DFT results

* film of cubic copper(100) on cubic K3OI(100), lattice match 2: r²SCAN+rVV10 with HSE06 band edges (remark: this method failed a lab check: a barrier's change between two metals on one substrate) electron injection barrier 0.208 eV, hole injection barrier 2.15 eV
* cubic thorium monotelluride (111)/cubic lithium oxide (111) stack: r²SCAN+rVV10 shortest film–substrate distance 2.27 angstrom, interfacial dipole shift 2.56 eV
* Pm-3m FeCo(110) on Pm-3m SrTiO3(110): r²SCAN+rVV10 with HSE06 band edges (remark: this method failed a lab check: a barrier's change between two metals on one substrate) electron injection barrier 0.133 eV, hole injection barrier 3.20 eV
* hexagonal niobium digermanide (0001)/trigonal Mg4Ta2O9(0001) stack: r²SCAN+rVV10 shortest film–substrate distance 2.23 angstrom, interfacial dipole shift 1.96 eV
* tetragonal K2HgO2(001) covered by cubic calcium sulfide (100): r²SCAN+rVV10 with HSE06 band edges valence band offset (CaS relative to K2HgO2) 1.41 eV, conduction band offset (CaS relative to K2HgO2) 1.51 eV
* Fe5CoGa2 in R3m: r2SCAN ρ_calc 8.29 g/cm³, energy relative to competing phases 61 meV atom⁻¹, cohesive energy 4.31 eV/atom, N(E_F) 0.67 per eV per atom
* film of cubic yttrium phosphide (100) on cubic beryllium selenide (110): r²SCAN+rVV10 with HSE06 band edges (remark: this method failed a lab check: a barrier's change between two metals on one substrate) electron injection barrier 1.36 eV, hole injection barrier 1.98 eV
* TlIn5S6 in P21/m: r2SCAN theoretical band gap E_g 1.4 eV
* Zn3SeS2 in Cc, (010)-oriented surface: r2SCAN E_vac − E_VBM 6.2 eV
* film of cubic rhodium(111) on rhombohedral rhodium trifluoride (01-12): r²SCAN+rVV10 with HSE06 band edges (remark: this method failed a lab check: a barrier's change between two metals on one substrate) electron injection barrier 1.79 eV, hole injection barrier 1.41 eV
* cubic VFeSb(110) covered by tetragonal bismuth oxytelluride (103): r²SCAN+rVV10 with HSE06 band edges valence band offset (Bi2O2Te relative to VFeSb) 0.509 eV, conduction band offset (Bi2O2Te relative to VFeSb) -0.735 eV
* silicon carbide (110) (F-43m) covered by tetragonal tin dioxide (110): r²SCAN+rVV10 with HSE06 band edges valence band offset (SnO2 relative to SiC) -1.79 eV, conduction band offset (SnO2 relative to SiC) -1.16 eV
* In on AlGaSb2(110): r2SCAN interface energy E_int 0.264 J/m²
* P63/mmc Mg(0001) on Pm-3m BaZrO3(100): r²SCAN+rVV10 with HSE06 band edges (remark: this method failed a lab check: a barrier's change between two metals on one substrate) electron injection barrier 0.338 eV, hole injection barrier 4.34 eV
* tetragonal tin(110)/orthorhombic V3B4(110) stack, lattice match 4: r²SCAN+rVV10 work of separation (WoS) 2.37 J/m², shortest film–substrate distance 2.37 angstrom, ΔΦ (Sn relative to V3B4) -0.321 eV
* orthorhombic dimolybdenum carbide (111)/tetragonal Ba2ZrS4(001) stack: r²SCAN+rVV10 (remark: this method failed a lab check: work of separation) work of separation (WoS) 1.47 J/m²
* cubic potassium fluoride (100)/orthorhombic cadmium diphosphide (100) stack, lattice match 2: r²SCAN+rVV10 work of separation (WoS) 0.287 J/m², shortest film–substrate distance 2.35 angstrom, interfacial dipole shift -1.83 eV
* bilayer NbOBr2: r²SCAN+rVV10 reversible work of separation per unit interface area 0.229 J/m², interlayer sliding stiffness 19.8 GPa/nm, van der Waals gap (nucleus to nucleus) 2.56 angstrom
* hexagonal molybdenum disulfide (0001) covered by cubic calcium fluoride (111): r²SCAN+rVV10 with HSE06 band edges valence band offset (CaF2 relative to MoS2) -4.16 eV, conduction band offset (CaF2 relative to MoS2) 3.88 eV
* cubic strontium titanate (100) covered by tetragonal hafnium oxide (001): r²SCAN+rVV10 with HSE06 band edges valence band offset (HfO2 relative to SrTiO3) -1.01 eV, conduction band offset (HfO2 relative to SrTiO3) 1.96 eV
* tetragonal copper gallium sulfide (101) covered by cubic yttrium platinum antimonide (110): r²SCAN+rVV10 with HSE06 band edges valence band offset (YPtSb relative to CuGaS2) 1.34 eV, conduction band offset (YPtSb relative to CuGaS2) -0.199 eV
* Pnna BiNbO4(010) on Fd-3m MgAl2O4(111): r²SCAN+rVV10 work of separation (WoS) 2.72 J/m², shortest film–substrate distance 1.69 angstrom, interfacial dipole shift 1.39 eV
* cubic cobalt monosilicide (100)/orthorhombic calcium metaborate (101) stack: r²SCAN+rVV10 (remark: this method failed a lab check: work of separation) work of separation (WoS) 0.944 J/m²
* C2/m Gd3BiO3(100) on Fm-3m MgSe(100): r²SCAN+rVV10 work of separation (WoS) 0.906 J/m², shortest film–substrate distance 2.02 angstrom, interfacial dipole shift -0.119 eV
* cubic barium stannate (110) covered by monoclinic titanium trisulfide (001): r²SCAN+rVV10 with HSE06 band edges valence band offset (TiS3 relative to BaSnO3) 1.59 eV, conduction band offset (TiS3 relative to BaSnO3) 0.0886 eV
* hexagonal Zr2InN(0001)/tetragonal BaAu2O4(110) stack: r²SCAN+rVV10 shortest film–substrate distance 2.06 angstrom, interfacial dipole shift -0.0354 eV
* Pm-3m NbIr3(100) on P4/nmm SrHBr(001): r²SCAN+rVV10 with HSE06 band edges (remark: this method failed a lab check: a barrier's change between two metals on one substrate) electron injection barrier 2.04 eV, hole injection barrier 2.74 eV
* tungsten(100) (Pm-3n)/cubic ScNi2(110) stack, lattice match 4: r²SCAN+rVV10 work of separation (WoS) 4.99 J/m², shortest film–substrate distance 2.33 angstrom, ΔΦ (W relative to ScNi2) 0.955 eV
* Tl(0001) on Y2SiO5(001) (X2 oxyorthosilicate structure): r²SCAN+rVV10 with HSE06 band edges electron injection barrier 2.84 eV
* I4/mcm Hf2Ge(211) on R-3m RbTbS2(0001): r²SCAN+rVV10 with HSE06 band edges (remark: this method failed a lab check: a barrier's change between two metals on one substrate; 4f levels left out) electron injection barrier 2.85 eV, hole injection barrier 0.276 eV
* rhombohedral KTbS2(10-14)/monoclinic lanthanum oxyorthosilicate (010) stack: r²SCAN+rVV10 work of separation (WoS) 0.765 J/m², shortest film–substrate distance 2.17 angstrom, interfacial dipole shift 0.302 eV
* P63/mmc MnAs(10-11) on R-3m Sb2Te2Se(0001): r²SCAN+rVV10 (remark: this method failed a lab check: work of separation) work of separation (WoS) 0.937 J/m²